Computed values

formula, symmetry, method, average imaginary part of the interband relative permittivity (800–2500 nm)
La₃Au₂Sn₂, "C2/m, No. 12", r2SCAN, 28
ScCuSi, "P6̄2m, No. 189", r2SCAN, 25
Cr₂Te₃, "P3̄1c, No. 163", r2SCAN, 16
Y2InSe, Cmcm, r2SCAN+rVV10, 25
Nb2Co3Rh3, Pmmm, r2SCAN, 28
La2Pd4AuAs3, P-4m2, r2SCAN, 27
LaNiRhSbAs, "P4/nmm, No. 129", r2SCAN, 35
BaCu₂SbAs, "P4/nmm, No. 129", r2SCAN, 19
Ag₂AuBi, "Cmcm, No. 63", r2SCAN, 46
Ti2Nb4Mo3, P-3m1, r2SCAN, 55
Sc₂AlSi, "Amm2, No. 38", r2SCAN, 23
La₃Al₄Ge₆, "P3̄m1, No. 164", r2SCAN, 25
La₂Pt₄ZnSb₃, "P4̄m2, No. 115", r2SCAN, 26
ScWB₃, "Cmcm, No. 63", r2SCAN, 34
tetragonal TaRu, -, r2SCAN, 17
MgRuSi₂, "Cmcm, No. 63", r2SCAN, 27